First-principles data

Compound  Symmetry  Functional  Calculated band-gap energy [eV]  observed
rubidium potassium beryllium arsenide Rb2K2BeAs2  R-3m  HSE06  1.43  -
B8O  Cm  HSE06  3.15  -
zinc indium phosphide ZnInP  R-3m  HSE06  0.00  -
thallium scandium sulfide TlSc5S8  C2/m  HSE06  2.41  -
strontium lutetium osmium oxide Sr2LuOsO6  P2_1/c  r2SCAN  0.91  -
niobium nickel sulfide Nb2NiS5  Cmcm  HSE06  0.33  -
thallium scandium protactinium selenide Tl2Sc2PaSe6  C2/m  r²SCAN+rVV10  0.52  -
Ca2Ni4IrGe3  P-4m2  r2SCAN  0.00  -
TiH2Cl3  P6_3/mmc  HSE06  2.53  -
intermetallic Zr4MnRh3  P4/mmm  r2SCAN  0.00  -
C12H16OSe2  P-1  HSE06  3.87  -
intermetallic BaPdZn6  P4/mmm  r2SCAN  0.00  -
intermetallic LaRh3Pt2  P6/mmm  HSE06  0.00  -
Sr2ScNbO6  C2/m  GW (G₀W₀@r²SCAN)  5.04  -
lithium barium tin selenide Li2BaSnSe4  I-42m  HSE06  2.60  band gap 2.18 eV (tetragonal)
calcium manganese tin chloride Ca2MnSnCl8  P2/m  HSE06  4.15  -
ZnMnP2O7  P2_1/c  HSE06  4.94  -
Zr2Pt2GaSb  I-42d  GW (G₀W₀@r²SCAN)  1.35  -
rubidium chromium molybdenum fluoride Rb2Cr3MoF12  C2/m  r²SCAN+U  0.00  -
Ba3AuO  C2/m  HSE06  0.00  -
silver nickel iodide Ag2NiI4  Fmm2  HSE06  1.93  -
C4H4MnN8O2  P21/c  HSE06  2.04  -
Li2LaCeSe4  P2/m  HSE06  2.36  -
CrAsO4  I41md  HSE06  2.19  -
barium zinc arsenide BaZnAs2  I4/mmm  HSE06  0.00  -
intermetallic YMg6Zn2  P4/mmm  r2SCAN  0.00  -
C12H12CuN2O6  Cc  HSE06  4.11  -
La2PdAs2  P63/mmc  HSE06  0.00  -
Ba2CuAsO  P2_1/m  HSE06  1.20  -
iron palladium chloride FePdCl6  C2/c  HSE06  1.87  -
Cu2PuO2(PO4)2  C2/m  r²SCAN+U  1.61  -
intermetallic Ni2ZnGa  P4/mmm  r2SCAN  0.00  -